Computed values

Crystal	Symmetry	System	Theory	Remark	Result
HfNbW₂N₄	P3m1	-	SevenNet-l3i5 (machine-learned potential)	without LO-TO splitting	maximum zone-center phonon frequency (no LO-TO splitting) 707 cm-1
V₃Mo₂	R3̄m	[0001] axis strained uniaxially by -0.75%	HSE06 hybrid DFT	-	near-Fermi-level density of states (DOS, window half-width ≈ 0.2 eV) 0.570 states/eV per atom; E_strain 0.477 meV atom⁻¹; uniaxial stress (tension positive) -1.248 GPa
Li₂MgZn	Fm3̄m	-	vdW-DF-cx	-	wavenumber of the lowest-lying optical phonon at the Brillouin zone centre (negative if imaginary) 158.7 cm-1
VFe2Rh	I4/mmm	-	vdW-DF-cx+SOC	doubtful	near-Fermi-level density of states (DOS, window half-width ≈ 0.2 eV) 1.213 states/eV per atom; largest single-site spin moment (m_max) 1.199 Bohr magnetons; highest atom-resolved orbital moment m_L in absolute value 0.038 Bohr magnetons
NaGaS₂	I4/mcm	-	HSE06 hybrid DFT	-	hole effective mass m_h* harmonically averaged over directions 0.855 m0; G_H 14.54 GPa; VRH-averaged elastic modulus E 38.03 GPa; elastic constant C11 58.97 GPa; elastic constant C12 24.40 GPa; elastic constant C13 6.50 GPa
W7Ge	Pm-3	on the lattice of V7Ge	r2SCAN+SOC	-	near-Fermi-level density of states (DOS, window half-width ≈ 0.2 eV) 0.458 states/eV per atom
MgSe	P4₂/mnm	+1.6% equibiaxial strain in (100), other strain components zero	GAM	-	low-frequency dielectric constant 7.7
CrNi₂Ag	P4/mmm	-	N12	without LO-TO splitting	maximum zone-center phonon frequency (no LO-TO splitting) 290 cm-1
GeSi₃	Cmcm	ε_biax = -2.25% in the (001) plane	evGW@r2SCAN	-	calculated E_g (direct) 0.772 eV
HgSnAsSb	I2₁2₁2₁	-	vdW-DF-cx	doubtful: it includes the strain energy of another functional's geometry	formation energy from the elements 0.05 eV atom⁻¹
Cs₂LaAgBr₆	Fm3̄m	-	DFT (PBEsol)	-	average volume per atom 36.4 A^3/atom
AuInS2	Pmn21	-	r2SCAN+D3(BJ)-ATM	-	average volume per atom 24.7 A^3/atom
MoNi₂Cu	P4/mmm	at the lattice parameters of MoPt₂Cu	r2SCAN meta-GGA	-	out-of-plane (c-axis) ρλ product 11.07 10⁻¹⁶ Ω m²
V4InGeN2	P-6m2	-	DFT-LDA	-	calculated band gap E_g 0.00 eV
In₆AlAs₇	I4̄m2	-	DFT (PBEsol)	-	G_H 27.75 GPa; VRH-averaged elastic modulus E 71.73 GPa; elastic constant C11 100.6 GPa; elastic constant C12 27.54 GPa; elastic constant C13 45.32 GPa; elastic constant C33 80.57 GPa
In₂Al₂SbAs₃	P4̄m2	-	r2SCAN meta-GGA	-	average volume per atom 27.0 A^3/atom